Computed values

PET-OMat-S+D3(BJ) (machine-learned potential) gives BiScLi$_2$S$_4$ (C2/m, #12) a heat of formation of -1.39 eV atom⁻¹. PBEsol predicts that In$_5$Ta$_3$ (Im-3m, #229) has a heat of formation of 0.41 eV atom⁻¹. PBEsol gives 1T-NiTe$_2$ (remark: doubtful: it includes the strain energy of another functional's geometry) a heat of formation of -0.26 eV atom⁻¹. As measured, it has a formation enthalpy of -0.304 eV/atom (298 K). PET-OMAD-S (machine-learned potential) gives Al4AsP3 (Pm) a heat of formation of -0.26 eV atom⁻¹. PBE predicts that Cs$_2$O (R-3m, #166) has a heat of formation of -1.00 eV atom⁻¹. Experiment gives it a formation enthalpy of -346 kJ/mol (hexagonal, 298 K). PBE gives BiYbSb (Amm2, #38) a heat of formation of -0.57 eV atom⁻¹. PET-OMAD-S+D3(BJ) (machine-learned potential) gives InAl$_5$P$_6$ (Cm, #8) a heat of formation of -0.45 eV atom⁻¹. PBE+D3(BJ) predicts that Zn$_6$Sr$_3$As$_2$PSb$_3$ (P31m, #157) (remark: doubtful: it includes the strain energy of another functional's geometry) has a heat of formation of -0.54 eV atom⁻¹. PET-OMat-S (machine-learned potential) predicts that Co8GeSi7 (R3) has a heat of formation of -0.55 eV atom⁻¹. PBEsol gives In3Ga3As2PSb3 (Pm) a heat of formation of -0.14 eV atom⁻¹. PET-OMAD-S (machine-learned potential) predicts that AlGaPSb (R3m, #160) has a heat of formation of -0.26 eV atom⁻¹. PBE predicts that AgLiO (I4/mmm, #139) has a heat of formation of -1.03 eV atom⁻¹. PBE predicts that WSiGe (Pmmn) has a heat of formation of -0.12 eV atom⁻¹. PBE gives Al$_8$Co$_2$PtNi (P422, #89) a heat of formation of -0.49 eV atom⁻¹. PBE predicts that TaNbAsP (Imm2) (remark: doubtful: it includes the strain energy of another functional's geometry) has a heat of formation of -0.79 eV atom⁻¹. PBE predicts that BiSnCuAu (P3m1, #156) has a heat of formation of -0.04 eV atom⁻¹.